Calculated properties

* gas-phase dissociation Si(OH)(OEt)2 → Si(OEt)2 + OH: B2GP-PLYP-D3(BJ)//ωB97X-D3(BJ) (remark: not checked against measurements) 0 K bond dissociation energy 3.37 eV
* gas-phase dissociation InCpMe2 → InCpMe + CH3: B2GP-PLYP-D3(BJ)//ωB97X-D3(BJ) (remark: not checked against measurements) 0 K bond dissociation energy 2.45 eV
* gas-phase dissociation Ru(Me-amd)(CO) → Ru(Me-amd) + CO, Me-amd: N,N'-dimethylacetamidinato: ωB97M-V//ωB97X-D3(BJ) (remark: not checked against measurements; far from the other functionals; a ground state's spin is unsure) 0 K bond dissociation energy 2.35 eV
* gas-phase dissociation SnMe2(OMe) → SnMe2 + OCH3: B2GP-PLYP-D3(BJ)//ωB97X-D3(BJ) (remark: not checked against measurements) 0 K bond dissociation energy 2.24 eV
* Si2HCl5 → SiCl3 + SiHCl2 (gas phase), parent molecule: pentachlorodisilane: CCSD(T)//ωB97X-D3(BJ) (remark: not checked against measurements) 0 K bond dissociation energy 3.32 eV
* the gas-phase dissociation MoCl5(NMe3) → MoCl4(NMe3) + Cl: r²SCAN-D4//ωB97X-D3(BJ) (remark: not checked against measurements) 0 K bond dissociation energy 1.86 eV
* dissociation of gaseous TeBr into Te and Br atoms: ωB97M-V//ωB97X-D3(BJ) (remark: not checked against measurements) 0 K bond dissociation energy 2.14 eV
* Si(NH3) + Cl channel of gas-phase SiCl(NH3) dissociation: r²SCAN-D4//ωB97X-D3(BJ) (remark: not checked against measurements) 0 K bond dissociation energy 4.31 eV
* InBr2 + Cl channel of gas-phase InClBr2 dissociation: ωB97M-V//ωB97X-D3(BJ) (remark: not checked against measurements) 0 K bond dissociation energy 3.66 eV
* the gas-phase dissociation Ru(CO)3(PH3) → Ru(CO)2(PH3) + CO: ωB97M-V//ωB97X-D3(BJ) (remark: not checked against measurements) 0 K bond dissociation energy 1.68 eV
* CoH2 + O channel of gas-phase Co(O)H2 dissociation: B2GP-PLYP-D3(BJ)//ωB97X-D3(BJ) (remark: not checked against measurements; the double hybrid and the other functionals disagree; spin-contaminated; a species has a lower, rearranged form; the neutral has a lower form) 0 K bond dissociation energy 1.91 eV
* the gas-phase dissociation MoPhCl5 → MoPhCl4 + Cl: ωB97M-V//ωB97X-D3(BJ) (remark: not checked against measurements) 0 K bond dissociation energy 0.94 eV
* PCl3 + O channel of gas-phase POCl3 dissociation: ωB97M-V//ωB97X-D3(BJ) (remark: not checked against measurements) 0 K bond dissociation energy 5.17 eV
* the gas-phase dissociation AlPhCl2 → AlCl2 + Ph: PBE0-D3(BJ)//ωB97X-D3(BJ) (remark: not checked against measurements) 0 K bond dissociation energy 3.86 eV
* gas-phase dissociation PdCp(NH2) → Pd(NH2) + Cp: ωB97M-V//ωB97X-D3(BJ) (remark: not checked against measurements) 0 K bond dissociation energy 2.10 eV
* gas-phase dissociation Zr(OEt)2 → Zr(OEt) + OEt: ωB97M-V//ωB97X-D3(BJ) (remark: not checked against measurements; a ground state's spin is unsure; spin-contaminated; a structure keeps a stray imaginary mode) 0 K bond dissociation energy 4.83 eV